{"formula": "β-Si₃N₄ (0001) slab with 6.0 surface NH₂ and 6.0 surface NH per square nanometer", "case": "etch step (*N)SiF3 + HCl(g) → *NH + SiClF3(g) (HCl breaking the last Si-N back bond; once the site has reacted with 2 HF), 1.50 nm² slab cell", "xc": "r2SCAN+rVV10", "length of the new N-H bond in the product [Å]": 1.01}